First-principles data

bare W(110), trimethylaluminium adsorbed on a full inhibitor layer of (dimethylamino)trimethylsilane (bound by SiMe3(NMe2) → SiC5H14N* + ½ H2; 2.0 per nm²), less one molecule per cell,, 1.48 nm² cell by r2SCAN+rVV10 => minimum Al(molecule)–W(surface) distance 2.70 Å, z(Al, precursor) − z(top heavy atom, undisturbed layer) -2.6 Å, net Bader charge on the adsorbed molecule -0.07 e